Computed values

Within DD-PBE0 on HSE06 geometries, a pair made of a Mg-on-Si substitution and a B-on-Si substitution (Mg_Si–B_Si) in 4H-SiC (4H polytype, charge -1, spin 1, on the quasi-cubic site of Si and the quasi-cubic site of Si, about C1 symmetry, nucleus: Si with 4 C at 1.87 to 1.91 Å, 1.89 Å from the atom with the most spin) (remark: the ground state is unsure; the isotropic part lacks core polarization) is found to have an A_iso(²⁹Si) of 13.7 MHz and an anisotropic ²⁹Si hyperfine constant b (A∥ = a + 2b) of -0.48 MHz.
P in an interstitial position (P_i) in diamond-cubic Ge (defects of charge -1 at 1 × 10²⁰ cm⁻³, no scattering by free electrons or holes) was studied in r2SCAN + T-matrix and Boltzmann transport (remark: this method missed its lab check on dopants that give free carriers; rough, as its electronic state depends on the k-points; rough, as an atom is too loosely held to be harmonic; sensitive to a small gap between the defect's levels), where its kL (T = 200 K) equals 48.4 W/(m·K), its kL (T = 400 K) equals 27.4 W/(m·K) and its kL (T = 600 K) equals 19.4 W/(m·K).
vacant O site in a stack of (010)-oriented monoclinic HfO2 between TiN(001) contacts with 7.5×10¹⁴ more O atoms per cm² (within the monoclinic HfO2 layer, d = 4.5 Å from the electrode's outermost plane, interface 2, 4 Hf neighbours, 9.4×10¹³ cm^-2) was studied in r2SCAN (remark: one site in one model; includes a wider rearrangement of the stack; only its sign was checked against measurements), where its ΔSBH for electrons (positive = increase in effective work function) equals -0.60 eV.
Within r2SCAN+rVV10, the reaction O-GaMe2* + N2O → O-GaMe(OMe)* + N2 (oxidant's insertion; following O-H* + GaMe3 → O-GaMe2* + CH4; the grafted Ga is bonded to one O and one OH of the surface) on α-cristobalite SiO2(101) with a single-silanol density of 4.9 nm⁻² (lateral cell size 1.63 nm²) (remark: not checked against measurements) is found to have an E_ads before reaction (negative = bound) of -0.29 eV, a final-state energy with the by-product desorbed, referenced to the isolated reactants of -2.80 eV, a reaction energy from isolated reactants to adsorbed products (before desorption) of -2.93 eV and a ΔE_des (gaseous product) of 0.13 eV.
Within r2SCAN, interstitial H near the HfO2/Ge(001) interface (3.8 Å into the amorphous HfO2 from interface 1, the upper (001) face of Ge against HfO2, bonded to 1 O at charge +1, bonded to 3 Hf at charge -1, Fermi level at the VBM of Ge, against H2 molecules) (remark: one site in one model; includes a wider rearrangement of the stack; its rebonding leaves an atom further out short of a bond; not checked against measurements) is found to have a formation energy of the defect with charge q = 0 of 1.04 eV and a formation energy of the defect with charge q = -1 of 1.00 eV.
Ga in an interstitial position (Ga_i) in tantalum carbide (TaC) (Fm-3m) was studied in optB86b-vdW on r2SCAN geometries (remark: not checked against measurements; it pushes an atom of C off its site), where its dissolution energy of Ga, referenced to bulk Ga equals 8.74 eV.
Within PBEsol, Y-doped polar orthorhombic HfO2 (Pca2₁) with Y on 6.25% of cation sites and charge-compensating vacancies on 1.56% of O sites ((001)-oriented film at +1% epitaxial strain, biaxial, one Hf30Y2O63 special quasirandom structure, uniform switching through the t-phase) (remark: not checked against measurements; the tetragonal structure is no minimum here, so the path may pass by others) is found to have an activation barrier for ferroelectric switching of 66.9 meV per formula unit, an E_reversed − E_initial (dopants fixed in place) of 14.9 meV per formula unit and a Ps = ΔP/2 along the c axis of 46.6 μC cm⁻².
Within r2SCAN ΔSCF on r2SCAN+rVV10 geometries, a C atom (in a molecule with no bond to the surface; bonded to 2 H, O and C) of intact adsorbed BuOH on hydroxylated α-Al2O3(0001) (15.3 bridging OH/nm²) (areal coverage of 0.73 per square nanometer) is found to have a binding energy Eb of the carbon 1s level with respect to the vacuum level of the surface without adsorbates (calibrated to one measured line) of 291.04 eV.